Calculated properties

| formula | symmetry | system | functional | enthalpy of solution of In [eV] | In dissolution enthalpy under solute-saturated conditions [eV] | In impurity relaxation volume Ω_rel [Å3] |
|---|---|---|---|---|---|---|
| HfNbC | Pmn2_1 | dilute In dopant | r²SCAN | 2.68 | 3.46 | -0.6 |
| V8C7 | P4_332 | dilute In dopant | r²SCAN | 4.21 | 4.21 | 6.5 |
| Nb5B6 | Cmmm | dilute In dopant | r²SCAN | 3.01 | 3.01 | 2.8 |
| W7Mo | R-3m | dilute In dopant | r²SCAN | 1.72 | 1.79 | 3.6 |
| Zr2TiN | Immm | dilute In dopant | r²SCAN | 1.38 | 2.56 | -0.9 |
| Mo2C | P-31m | dilute In solute | r²SCAN | 2.30 | 2.37 | 5.0 |
| YSi2 | P6/mmm | dilute In dopant | r²SCAN | 0.52 | 0.58 | 14.0 |
| monoclinic FeGe | - | dilute In dopant | r²SCAN | 0.36 | 0.36 | 7.1 |